a-Al2O3 with F (reconstructed), one impact of a neutral 50 eV Ar atom, perpendicular incidence, target point 0.1 Å from the highest Al, line 0.84 Å from F lying 1.3 Å above the top and 0.10 Å from Al lying at the top, substrate at 0 K, snapshot at the projectile's force maximum
functional: r2SCAN molecular dynamics
remark: one trajectory, not a mean; a learned potential made the glass
force on the incident particle: 38.5 eV/Å
internuclear distance between the projectile and the closest Al atom: 1.54 angstrom
signed depth of the projectile from the uppermost host atom (positive downward): -1.26 angstrom
E_kin of the projectile: 13.21 eV